* Sn3Zn11Ge4Sb2Te10 (P3m1), (0001)-oriented surface: r2SCAN+rVV10 surface energy 0.50 J/m²
* Mg2AsBr (I-42d), (100)-oriented surface: r²SCAN surface energy 0.46 J/m²